Simulation summary

Within vdW-DF-cx, tetragonal Ba1 O6 Sr1 Ti2 in No. 123 (+1.5% shear strain between [110] and [001]) (remark: doubtful) is found to have an orientationally averaged effective hole mass (harmonic average) of 1.131 m_e. Within HSE06@PBE, orthorhombic Mo1 O9 W2 in No. 65 (-2% uniaxial strain along [010]) is found to have a calculated direct gap Eg,dir of 2.612 eV. monoclinic C1 Si4 Sn3 in No. 6 (+0.8% uniaxial strain along [100]) was studied in PBEsol, where its density of states within about 0.2 eV of the Fermi energy equals 0.210 states/eV per atom, its ΔE vs. the undeformed cell equals 0.278 meV/atom and its uniaxial stress (+ tensile, − compressive) equals 0.521 GPa. trigonal Mo2 S6 W1 in No. 156 was studied in PBE+D3(BJ), where its average electron effective mass equals 0.60 m_e. Within MACE-MPA-0 (machine-learned potential), trigonal Hf2 Nb1 O6 in No. 164 is found to have a B0 of 272 GPa. rhombohedral Cd2 Cl1 Sb1 in No. 160 was studied in PBE+D3(BJ), where its enthalpy of formation equals -0.26 eV/atom. GaAl2N3 in P63mc was studied in PET-OMat-S (machine-learned potential), where its average volume per atom equals 11.0 Å³/atom. Within PBE+D3(BJ), trigonal Mo4 S1 Se5 Te2 in No. 156 is found to have a lattice parameter a of 3.311 Å, a cell length c of 25.71 Å, a density ρ of 7.253 g cm⁻³, an average distance from each atom to its closest neighbor of 2.539 Å, a minimum first-shell coordination distance d_min of Mo of 2.417 Å and a longest Mo–neighbour distance in the first coordination sphere of 2.703 Å.